HISS predicts that an O vacancy with added N near the interface of amorphous HfO2 on amorphous SiO2 (0.8 Å into the amorphous SiO2 from interface 1) (remark: one site in one model; a nearby site is lower; a lower state of another sort isn't counted; not checked against measurements) has a binding energy (positive if bound) relative to a free N atom (Fermi level at the VBM of amorphous HfO2) of 0.99 eV.
HISS gives V_O+N near the SiO2/4H-SiC polar-face interfaces (a-SiO2, 0.9 Å from interface 1 with the Si-terminated (0001) face of 4H-SiC) (remark: one site in one model; not checked against measurements) a binding energy (positive if bound) relative to a free N atom (charge 0 before and after) of 5.21 eV, a binding energy (positive if bound) relative to a free N atom (Fermi level at mid-gap of 4H-SiC) of 5.56 eV and a binding energy (positive if bound) relative to a free N atom (Fermi level at the CBM of 4H-SiC) of 7.40 eV.
DFT-HSE06 gives a V_O–N pair near the SiO2/Al0.25Ga0.75N heterointerface on the polar faces (1.0 Å into the a-SiO2 layer from interface 1 with the (0001) metal face of Al0.25Ga0.75N) (remark: one site in one model; not checked against measurements) a binding energy (positive if bound) relative to a free N atom (charge +1 before and after) of 4.94 eV, a binding energy (positive if bound) relative to a free N atom (charge 0 before and after) of 5.12 eV and a binding energy (positive if bound) relative to a free N atom (Fermi level at the CBM of Al0.25Ga0.75N) of 6.21 eV.
DFT-HSE06 predicts that oxygen vacancy with incorporated nitrogen near the interface between amorphous HfO2 and the amorphous In2O3 beneath it (z = 1.3 Å into amorphous In2O3, with z = 0 at interface 1) (remark: one site in one model; a nearby site is lower; a lower state of another sort isn't counted; a lower structure may be missing; the passivant doesn't stay bonded at the defect; includes a wider rearrangement of the stack; an unsure charge correction; not checked against measurements) has a binding energy (positive if bound) relative to a free N atom (Fermi level at the VBM of amorphous In2O3) of 8.89 eV and a binding energy (positive if bound) relative to a free N atom (Fermi level at mid-gap of amorphous In2O3) of 5.83 eV.
HSE06+D3(BJ) gives a near-interface V_O–N complex for a-Al2O3 on SnO(001) (depth in SnO = 2.7 Å, relative to interface 1) (remark: one site in one model; includes a wider rearrangement of the stack; a lower state of another sort isn't counted; not checked against measurements) a binding energy (positive if bound) relative to a free N atom (Fermi level at the VBM of SnO) of 3.55 eV, a binding energy (positive if bound) relative to a free N atom (Fermi level at mid-gap of SnO) of 3.91 eV and a binding energy (positive if bound) relative to a free N atom (Fermi level at the CBM of SnO) of 4.28 eV.